Computed values

1. NbV2Pd8 (C2/m, No. 12): DFT (r2SCAN) magnetic moment 0.00 Bohr magnetons per atom
2. Y5Cu (C2/m, No. 12): DFT (r2SCAN) magnetic moment 0.00 Bohr magnetons per atom
3. TiMn6Al6 (Imm2, No. 44): DFT (r2SCAN) magnetic moment 0.00 Bohr magnetons per atom
4. Li3Gd(BO3)2 (P21/c, No. 14): DFT (r2SCAN) magnetic moment 0.00 Bohr magnetons per atom
5. GdBiV2O8 (I-4m2): DFT (r2SCAN) magnetic moment 0.58 Bohr magnetons per atom
6. NbFe2Ru (F-43m, No. 216): DFT (r2SCAN) magnetic moment 1.26 Bohr magnetons per atom
7. Ni12Al3Sb (P4/mmm, No. 123): DFT (r2SCAN) magnetic moment 0.00 Bohr magnetons per atom
8. MoNi8Ir2 (P-1, No. 2): DFT (r2SCAN) magnetic moment 0.42 Bohr magnetons per atom
9. K3Cu2InF9 (C2/m, No. 12): r2SCAN+U magnetic moment 0.07 Bohr magnetons per atom
10. Pd4Pt7Sb (C2/m, No. 12): DFT (r2SCAN) magnetic moment 0.00 Bohr magnetons per atom
11. NaTl3Pu2Se6 (C2/m, No. 12): r2SCAN+rVV10 magnetic moment 0.00 Bohr magnetons per atom
12. TiTa2Te4 (C2/m, No. 12): DFT (r2SCAN) magnetic moment 0.00 Bohr magnetons per atom